DFT results

r2SCAN run on Fe4WGe (space group Imma) finished: enthalpy of formation = 0.05 eV/atom
r²SCAN+U+rVV10 run on C6H12N2NiO6 (space group P21) finished: enthalpy of formation = -0.62 eV/atom
r²SCAN+U run on MnTeO4 (space group P2_1/c) finished: enthalpy of formation = -1.51 eV/atom
r2SCAN run on Al3PtZr2 (space group P6_3/mmc) finished: enthalpy of formation = -0.89 eV/atom